Q: What does PBEsol+DMFT give for the (110) surface of Ir3Ni (space group Pmmm) (4.4 Å film)?
A: The largest lasting magnetic moment of any d shell in the paramagnetic regime is 0.211 μB, the maximum equal-time d-shell moment is 1.065 μB and the quasiparticle mass renormalisation is 1.222.

Q: What does PBEsol+DMFT give for substitutional rhodium on the platinum site (Rh_Pt) (3-fold site) in platinum sesquisulfide (Pt2S3) (space group #166) (1 of 12 replaced)?
A: The largest lasting magnetic moment of any d shell in the paramagnetic regime is 0.083 μB and the maximum equal-time d-shell moment is 1.254 μB.

Task: estimate the PBEsol+DMFT result for Ta3PdPt2 (space group #123).
Answer: largest lasting magnetic moment of any d shell in the paramagnetic regime 0.026 μB, maximum equal-time d-shell moment 0.835 μB and quasiparticle mass renormalisation 1.006

Q: What does PBEsol+DMFT give for the (110) facet of triclinic cupric tungstate (film thickness 3.4 Å) (remark: not the ground state)?
A: The largest lasting magnetic moment of any d shell in the paramagnetic regime is 0.840 μB and the maximum equal-time d-shell moment is 0.938 μB.

Q: What does PBEsol+DMFT give for the (10-10) facet of iron diboride (FeB2) (space group #194) (film thickness 4.8 Å)?
A: The largest lasting magnetic moment of any d shell in the paramagnetic regime is 0.676 μB, the maximum equal-time d-shell moment is 1.797 μB and the quasiparticle mass renormalisation is 1.871.

Task: estimate the PBEsol+DMFT result for MnFe3Si4 (space group R3).
Answer: largest lasting magnetic moment of any d shell in the paramagnetic regime 0.526 μB and maximum equal-time d-shell moment 1.871 μB

Q: What does PBEsol+DMFT give for the (11-20) surface of NiCu3 (space group P-6m2) (5.0 Å film)?
A: The largest lasting magnetic moment of any d shell in the paramagnetic regime is 0.575 μB, the maximum equal-time d-shell moment is 1.012 μB and the quasiparticle mass renormalisation is 2.263.

Task: estimate the PBEsol+DMFT result for substitutional silicon on the aluminum site (Si_Al) (next to 3 Al, 12 Fe and 1 Nb) in NbFe8Al3 (space group #156) (1 of 9 replaced).
Answer: largest lasting magnetic moment of any d shell in the paramagnetic regime 1.193 μB and maximum equal-time d-shell moment 2.083 μB

Q: What does PBEsol+DMFT give for Hf3Ru4Al (space group #166)?
A: The largest lasting magnetic moment of any d shell in the paramagnetic regime is 0.016 μB and the maximum equal-time d-shell moment is 1.440 μB.

Task: estimate the PBEsol+DMFT result for MgY3Ir2RhZn2 (space group #38).
Answer: largest lasting magnetic moment of any d shell in the paramagnetic regime 0.014 μB, maximum equal-time d-shell moment 1.020 μB and quasiparticle mass renormalisation 1.007

Task: estimate the PBEsol+DMFT result for the (10-10) facet of Ca2RhZn3 (space group #194) (film thickness 4.6 Å).
Answer: largest lasting magnetic moment of any d shell in the paramagnetic regime 0.019 μB, maximum equal-time d-shell moment 0.947 μB and quasiparticle mass renormalisation 1.022

Task: estimate the PBEsol+DMFT result for a neutral F vacancy in Tl2TiFCl4 (space group P4/mmm) (32-atom cell).
Answer: largest lasting magnetic moment of any d shell in the paramagnetic regime 1.327 μB and maximum equal-time d-shell moment 1.643 μB